DFT results

orthorhombic SrPdPt$_2$O$_6$ (Cmmm, no. 65), substitutional bismuth impurity at the palladium site, 1 of 4 replaced
functional: r2SCAN
theoretical widest gap near the Fermi level: 0.354 eV

monoclinic K$_2$AcBiSe$_4$ (P2/m, no. 10), substitutional lanthanum impurity at the actinium site, 1 of 4 replaced
functional: PBEsol
theoretical widest gap near the Fermi level: 1.756 eV
theoretical gap between filled and empty levels: 1.756 eV

tetragonal FeWO$_4$Cl (P4/nmm, no. 129), neutral chlorine interstitial, calculated in a cell of 28 atoms
functional: DD-RSH-CAM
remark: not the ground state; doubtful
theoretical widest gap near the Fermi level: 2.998 eV

trigonal Ga$_8$Se$_3$S$_5$ (P3m1, no. 156), neutral antisite sulfur on the selenium sublattice (site 3 of 3), calculated in a cell of 48 atoms
functional: LDA
theoretical widest gap near the Fermi level: 1.167 eV
theoretical gap between filled and empty levels: 1.167 eV

MoPO4 (Cmcm)
functional: SCAN
remark: not the ground state
theoretical widest gap near the Fermi level: 1.108 eV
theoretical gap between filled and empty levels: 1.108 eV

tetragonal In$_2$Ga$_2$AlN$_5$ (I$\bar{4}$m2, no. 119), neutral antisite gallium on the indium sublattice, calculated in a cell of 50 atoms
functional: PBEsol
theoretical widest gap near the Fermi level: 0.873 eV
theoretical gap between filled and empty levels: 0.873 eV

Ag3NO3Se (R3c), Ge substituting for N, 1 in 4
functional: HSE06
theoretical widest gap near the Fermi level: 1.042 eV
theoretical gap between filled and empty levels: 0.000 eV

monoclinic K$_2$Li$_3$I$_5$ (C2/m, no. 12), substitutional zinc impurity at the lithium site (4-fold site), 1 of 9 replaced
functional: B1WC
theoretical widest gap near the Fermi level: 2.299 eV
theoretical gap between filled and empty levels: 1.251 eV
net spin moment of the cell: 1 μB
largest spin moment on one atom: 0.311 μB

monoclinic SnPt$_2$S$_2$Se$_4$ (C2/m, no. 12), substitutional chlorine impurity at the selenium site (next to 3 Pt), 1 of 12 replaced
functional: HSE06
theoretical widest gap near the Fermi level: 0.887 eV
theoretical gap between filled and empty levels: 0.000 eV

trigonal RuCd$_2$C$_6$N$_6$ (P$\bar{3}$1m, no. 162), substitutional gallium impurity at the cadmium site, 1 of 6 replaced
functional: HSE06
theoretical widest gap near the Fermi level: 2.361 eV
theoretical gap between filled and empty levels: 0.854 eV
net spin moment of the cell: 1 μB
largest spin moment on one atom: 0.298 μB

ZrTiSnS$_6$, substitutional bromine impurity at the sulfur site (site 1 of 2) in a sheet, 1 of 24 replaced
functional: LDA
theoretical widest gap near the Fermi level: 0.486 eV
theoretical gap between filled and empty levels: 0.000 eV

wolframite-type ZnWO$_4$
functional: DD-RSH-CAM
theoretical widest gap near the Fermi level: 5.578 eV
theoretical gap between filled and empty levels: 5.578 eV